| compound | case | method | remark | E_act (adsorbed reactants → TS) [eV] | TS energy relative to isolated reactants [eV] | activation energy of the reverse reaction [eV] | overall activation energy (maximum energy increase from any state to any subsequent state) [eV] |
|---|---|---|---|---|---|---|---|
| F-terminated Si(100)-(2×1) (one F per dimer atom) | etch step F2(g) → F (on a further Si and a further Si) + F (on the site's neighbour Si), with the surface's Si-Si parted (the first reaction of F2 near the Si-Si dimer bond of (*O)2(*SiF)SiF; O inserted in two of its back bonds), lateral cell size: 1.18 nm² | r2SCAN+rVV10 | this method missed its lab check on barriers; another bond may react more easily | 0.04 | -0.12 | 6.55 | 0.04 |